First-principles data

Task: estimate the r²SCAN result for Bi12SbO20 [I23].
Answer: photon-energy span of the optically clear window above the lowest-lying plasmon mode 0.19 eV, width of the spectral range with hyperbolic behavior 0.00 eV, chroma C* 6, CIE 1976 lightness (L*) 47, a* (redness/greenness) -1 and CIE 1976 colour parameter b* -6